Computed values

Crystal  Space group  Case  Method  Volume [Å³ per atom]
Ga4Al2P3As3  P-4m2, No. 115  uniaxial strain ε = +4.5% along [100]  DFT (r2SCAN)  22